Computed values

With BEEF-vdW, we obtain for Na2Li2Cl3Br (space group P4/mmm) (remark: doubtful: the cell and its end members may not have kept one structure) an energy relative to the composition-weighted average of Li₄Cl₃Br and Na₄Cl₃Br in their Pm-3m forms of 30.17 meV per atom.